First-principles data

monoclinic MoO2 (10-1) deposited on Ca3V2O8 (100) by r2SCAN+rVV10 (remark: this method failed a lab check: work of separation) => work of separation per unit area 1.12 J m-2
TmAu (100) deposited on IrP3 (100) by r2SCAN+rVV10 (remark: this method failed a lab check: work of separation) => work of separation per unit area 3.83 J m-2
Al (111) deposited on Ti5Al2C3 (0001), coincidence cell 2 by r2SCAN+rVV10 => work of separation per unit area 3.64 J m-2, shortest nearest-neighbour distance across the interface 2.65 Å, ΔΦ (Al relative to Ti5Al2C3) -0.791 eV
P4/nmm PrSF(001) on Pm-3m SrTiO3(110), fit 3 by r2SCAN+rVV10 => work of separation per unit area 1.45 J m-2, shortest nearest-neighbour distance across the interface 2.27 Å, interface dipole 0.703 eV
RuP2 (010) deposited on hexagonal BN (0001) by r2SCAN+rVV10 => work of separation per unit area 0.340 J m-2, shortest nearest-neighbour distance across the interface 3.42 Å, interface dipole 0.334 eV
SnO2 (100) deposited on TlBiTe2 (10-14) by r2SCAN+rVV10 => work of separation per unit area 0.723 J m-2, shortest nearest-neighbour distance across the interface 2.42 Å, interface dipole 1.36 eV
C2/m MnPS3(001) on Fd-3m ZnGa2O4(111) by r2SCAN+rVV10 => work of separation per unit area 0.691 J m-2, shortest nearest-neighbour distance across the interface 2.32 Å, interface dipole -1.02 eV
PbS (100) deposited on Al4CO4 (010) by r2SCAN+rVV10 => work of separation per unit area 0.534 J m-2, shortest nearest-neighbour distance across the interface 2.28 Å, interface dipole -0.519 eV
Xe (111) deposited on Sb2Te3 (0001) by r2SCAN+rVV10 => work of separation per unit area 0.174 J m-2, shortest nearest-neighbour distance across the interface 4.36 Å, interface dipole -0.138 eV
Ni3S2 (10-11) deposited on AcH2 (110) by r2SCAN+rVV10 => work of separation per unit area 1.67 J m-2, shortest nearest-neighbour distance across the interface 2.72 Å, ΔΦ (Ni3S2 relative to AcH2) 2.92 eV
Sb2Te (0001) deposited on SiGe (110) by r2SCAN+rVV10 (remark: this method failed a lab check: work of separation) => work of separation per unit area 1.01 J m-2
HfRu (100) deposited on BaNbO3 (100) by r2SCAN+rVV10 => work of separation per unit area 2.71 J m-2, shortest nearest-neighbour distance across the interface 2.20 Å, ΔΦ (HfRu relative to BaNbO3) 1.97 eV
P-421m BaS3(100) on Fddd RuAl2(001), fit 2 by r2SCAN+rVV10 => work of separation per unit area 1.66 J m-2, shortest nearest-neighbour distance across the interface 2.26 Å, interface dipole 0.0723 eV
AuSn (0001) deposited on NiSi (111) by r2SCAN+rVV10 => work of separation per unit area 2.14 J m-2, shortest nearest-neighbour distance across the interface 2.42 Å, ΔΦ (AuSn relative to NiSi) -0.214 eV
ZnAs (010) deposited on RuSb2 (110) by r2SCAN+rVV10 => work of separation per unit area 0.838 J m-2, shortest nearest-neighbour distance across the interface 2.59 Å, interface dipole 0.232 eV
I4/mcm W2B(001) on I4/mmm K2MgH4(001) by r2SCAN+rVV10 (remark: this method failed a lab check: work of separation) => work of separation per unit area 0.852 J m-2
Mg (10-11) deposited on MgF2 (100), coincidence cell 2 by r2SCAN+rVV10 (remark: this method failed a lab check: work of separation) => work of separation per unit area 0.521 J m-2
SrTl (110) deposited on Ni2In3 (10-10) by r2SCAN+rVV10 => work of separation per unit area 1.65 J m-2, shortest nearest-neighbour distance across the interface 2.57 Å, ΔΦ (SrTl relative to Ni2In3) -1.14 eV
PrPt2 (100) deposited on Sr2Ru3O10 (10-1) by r2SCAN+rVV10 => work of separation per unit area 4.75 J m-2, shortest nearest-neighbour distance across the interface 2.12 Å, ΔΦ (PrPt2 relative to Sr2Ru3O10) -2.72 eV
Bi (01-12) deposited on Ca2PI (10-14) by r2SCAN+rVV10 (remark: this method failed a lab check: work of separation) => work of separation per unit area 0.479 J m-2
InS (100) deposited on BaSnO3 (100) by r2SCAN+rVV10 => work of separation per unit area 0.655 J m-2, shortest nearest-neighbour distance across the interface 2.22 Å, interface dipole 1.73 eV
Au (111) deposited on orthorhombic BiVO4 (001) by r2SCAN+rVV10 (remark: this method failed a lab check: work of separation) => work of separation per unit area 0.585 J m-2
Pm-3m Sr3BiN(110) on F-43m ZrCoBi(110) by r2SCAN+rVV10 => work of separation per unit area 1.15 J m-2, shortest nearest-neighbour distance across the interface 1.97 Å, interface dipole -2.39 eV
TiSb2 (101) deposited on Bi2O3 (010) by r2SCAN+rVV10 (remark: this method failed a lab check: work of separation) => work of separation per unit area 1.12 J m-2
Pm-3m PaIr3(110) on Im-3m W(110) by r2SCAN+rVV10 => work of separation per unit area 5.95 J m-2, shortest nearest-neighbour distance across the interface 2.54 Å, ΔΦ (PaIr3 relative to W) -0.253 eV
TiC (100) deposited on δ-NbN (100) by r2SCAN+rVV10 => work of separation per unit area 4.15 J m-2, shortest nearest-neighbour distance across the interface 2.16 Å, ΔΦ (TiC relative to NbN) 1.28 eV
Ga7Te10 (01-12) deposited on InP (110) by r2SCAN+rVV10 => work of separation per unit area 0.643 J m-2, shortest nearest-neighbour distance across the interface 2.31 Å, interface dipole 0.134 eV
TiAl (101) deposited on Sr3SiO (100) by r2SCAN+rVV10 (remark: this method failed a lab check: work of separation) => work of separation per unit area 1.04 J m-2
CuAu3 (110) deposited on bcc W (110) by r2SCAN+rVV10 => work of separation per unit area 3.96 J m-2, shortest nearest-neighbour distance across the interface 2.61 Å, ΔΦ (CuAu3 relative to W) -0.262 eV
Mo(110) on ZrSiO4(101) (zircon structure) by r2SCAN+rVV10 (remark: this method failed a lab check: a work of adhesion's change between two substrates) => interface separation energy 1.74 J m-2, W_adh (upper limit 2 × metal surface energy) 1.74 J m-2, θ_c 119 degrees
NbAs (101) deposited on Ti2GaN (0001) by r2SCAN+rVV10 => work of separation per unit area 3.96 J m-2, shortest nearest-neighbour distance across the interface 2.37 Å, ΔΦ (NbAs relative to Ti2GaN) -0.410 eV
Au (100) deposited on KAuO2 (010) by r2SCAN+rVV10 (remark: this method failed a lab check: work of separation) => work of separation per unit area 0.381 J m-2